Simulation summary

formula, case, functional, remark, Cl 2p3/2 XPS peak position on a binding-energy scale zeroed at the adsorbate-free surface's vacuum level and calibrated with one measured line [eV]
clean Si(100)-p(2×2) with buckled dimers, "Cl atom (bonded to Si of the surface; one of 2 alike) of reacted MoOCl4 (split into Cl2MoO (on Si) and 2 × Cl (on Si)), at a coverage of 0.85/nm²", PBEsol ΔSCF on r²SCAN+rVV10 geometries, "its lab check passed, but had no case like this; other products may be lower", 203.96